Computed values

Sr$_5$VCr$_4$O$_{14}$ [P$\bar{3}$m1, trigonal] by PBE+U -> unit-cell edge length a 5.672 Å, unit-cell parameter c 11.69 Å
CrAl$_5$ [R$\bar{3}$c, rhombohedral] by PET-OMat-S (machine-learned potential) -> Hill shear modulus 66.26 GPa, polycrystalline Young's modulus (Hill) 161.4 GPa, stiffness matrix element C11 169.4 GPa, stiffness matrix element C12 40.98 GPa, stiffness matrix element C13 64.45 GPa, stiffness matrix element C33 185.5 GPa
ordered Hf$_{0.5}$Ti$_{0.5}$N [P$\bar{6}$m2, hexagonal] by PBEsol -> volume per atom 10.4 Å³ per atom
Ga$_2$B$_2$N$_3$As [P$\bar{6}$m2, hexagonal] by rev-vdW-DF2 -> directional harmonic mean hole mass ⟨1/m$_h$*⟩⁻¹ 0.183 m_0